Calculated properties

Formula, System, Method, Remark, O K-edge XAS peak cross-section (1st of 4 peaks) [Mb], O K-edge absorption cross section at the 2nd of 4 peaks [Mb], "σ_peak (O K-edge XAS, peak 3 of 4) [Mb]", Photoabsorption cross-section σ at O K-edge peak 4 of 4 [Mb]
non-crystalline InGaZnO4, "O atom (neighbours Ga at 1.88 Å (which has 5 O), Zn at 1.93 Å (5 O), In at 2.13 Å (6 O)), pristine structure from quench run 7, 1 eV line broadening, absolute energy scale set by the measured peak of ZnO", LAK with a full core hole on r2SCAN geometries, not checked against measurements; a learned potential made the glass, 0.88, 0.77, 0.68, 0.42